DFT results

A surface Ni atom (bonded to 4 Si, and to N of the adsorbate; 0.7 Å above the adsorbate-free surface's top heavy atom) beside intact adsorbed Ta(NtBu)(NEt2)3 on clean (010) face of orthorhombic NiSi (Pnma, shortest axis b) (adsorbed at a surface density of 0.44 × 10¹⁴ per cm²) was studied in r2SCAN ΔSCF on r2SCAN+rVV10 geometries (remark: its lab check passed, but had no case like this; the thin slab distorts; the surface is metastable, as it has a lower form; its calibration, in a metal, may not carry over), where its binding energy of the Ni 2p3/2 photoemission line (zero at the Fermi level, calibrated using one measured line) equals 853.05 eV.